| crystal | space group | case | theory | remark | result |
|---|---|---|---|---|---|
| Sr2FeTaO6 | Fm-3m | F substituting for O, 1 in 24 | PBEsol | not the ground state | density of states within about 0.4 eV of the Fermi energy 0.194 states/eV per atom; near-EF spin polarization -67.45 %; total magnetization of the cell 18.98 Bohr magnetons; maximum spin magnetic moment on a single atom 3.820 Bohr magnetons |
| AuZn | P213 | (001) surface, 5.0 Å film | HISS+SOC | - | workfunction 4.74 eV |
| Mg5Pt4Zn4 | P-1 | neutral V_Pt, 26-atom host supercell, chemical potentials taken from the elemental phases | PBEsol | - | energy of formation 1.69 eV |
| Ba3Sc2O7 | I4/mmm | neutral Li interstitial, 60-atom cell, from the pure elements | r2SCAN+SOC | doubtful: a missing or small moment may come from starting with too little spin, or none | energy of formation -2.43 eV |